Within DFT-r2SCAN, CuSi3Sr [I4mm] is found to have a real part of the dielectric function at 633 nm of 4.1 and an imaginary part of the dielectric function at 633 nm of 20. AlBa2NbS6 [R-3m] was studied in r2SCAN with spin–orbit coupling, where its valence-band spin splitting equals 0.00 meV, its α (VB spin splitting) equals 0.00 eV Å, its spin splitting of the conduction band equals 0.00 meV and its spin-splitting strength α in the conduction band equals 0.00 eV Å. RbMoCl6 [Cm] was studied in r2SCAN+U+rVV10, where its conduction-band effective mass equals 2.90 m_0. CdP2Rb2Se6 [P2_1/c] was studied in r2SCAN+rVV10, where its stiffness matrix element C46 equals 1.4 GPa.